Calculated properties

Within hybrid DFT (HSE06), hexagonal PdCoGe (P-62m, no. 189) (remark: not the ground state) is found to have a density of states within about 0.4 eV of the Fermi level of 0.311 states/eV per atom, a spin polarisation near the Fermi level of 4.15 % and a largest spin moment on one atom of 1.990 μB.
monoclinic Hg2Zn3Se2STe2 (Cm, no. 8) was studied in DFT (r2SCAN), where its formation energy equals -0.51 eV/atom.
Cr4BC (I422) was studied in DFT (PBEsol), where its computed band gap equals 0.00 eV.
Within hybrid DFT (HSE06), tetragonal ScZrTe (P4/nmm, no. 129) is found to have a density of states within about 0.2 eV of the Fermi level of 0.535 states/eV per atom.